| Crystal | Case | Method | Remark | Result |
|---|---|---|---|---|
| loss of F⁻ from MoF5(OH) on gas-phase electron attachment to leave neutral MoF4(OH) | - | r2SCAN-D4//ωB97X-D3(BJ) | not checked against measurements | thermochemical threshold Eth(0 K) 0.64 eV |
| aqueous reaction in which the HO2⁻ anion oxidizes the silicon–germanium bond of the SiGe model cluster SiH(OH)2-GeH3 | reactants plus 3 explicit H2O, etchant conc. 1 M, multistep oxidative route | ωB97M-V/C-PCM//B3LYP-D4 | this method missed its lab check | Gibbs free energy of association of the separated reactants into the reactant complex at 25 °C -19.8 kJ/mol; Gibbs energy of activation Δ‡G for TS1 measured from the isolated reactants (formation of the Si-O bond, 25 °C) 9.5 kJ/mol; relative Gibbs energy of the intermediate adduct (25 °C, separated reactants taken as zero) -15.2 kJ/mol; ΔG(isolated reactants → TS2) at 25 °C (Ge-O formation, Si-Ge and O-O cleavage and H transfer in TS2) 4.7 kJ/mol; relative free energy of the product complex (PC) at 25 °C, with the sum of the isolated reactants set to zero -484.4 kJ/mol |